Y2C3N6 in P-1, Rh substituting for Y, 1 in 6 by DD-PBE0 → calculated maximum bandgap in the neighbourhood of the Fermi energy 2.414 eV, calculated E_gap (HOMO-LUMO) 2.414 eV
cubic silicon nitride by HSE06 → calculated maximum bandgap in the neighbourhood of the Fermi energy 4.808 eV, calculated E_gap (HOMO-LUMO) 4.808 eV [measured: band gap = 4.8 eV (c (cubic))]
MgTe3Zn2 in Cmc2_1 by LDA → calculated maximum bandgap in the neighbourhood of the Fermi energy 1.340 eV, calculated E_gap (HOMO-LUMO) 1.340 eV
rhombohedral KNbO3 in R3m, Mg substituting for Nb, 25% Mg by MS2 → calculated maximum bandgap in the neighbourhood of the Fermi energy 1.968 eV, calculated E_gap (HOMO-LUMO) 0.131 eV